DFT results

- triclinic CH3N3O2Se in #2, biaxial ε_∥ = +1.6%, (010) plane: HSE06+D3 volume 12.3 Å³/atom
- monoclinic C5H5BO4 in #14, biaxial ε_∥ = -2.4%, (001) plane: r²SCAN+D3(BJ) calculated band gap 2.54 eV
- Co4Ga3Al in R-3m: hybrid DFT (HSE06) formation energy -0.17 eV/atom
- orthorhombic AuOSY in #67, in the LaAuOS lattice: mBEEF calculated band gap 0.89 eV